{"compound": "Cs2K2OsO4(010) surface", "space_group": "C2/m, monoclinic", "system": "9.6 Å thick film", "method": "GGA-PBEsol", "surface energy σ [J m-2]": 0.46}
{"compound": "pyrite-type SiN2(110) surface", "system": "7.9 Å thick film", "method": "BEEF-vdW", "remark": "doubtful: it includes the strain energy of another functional's geometry", "surface energy σ [J m-2]": 4.43}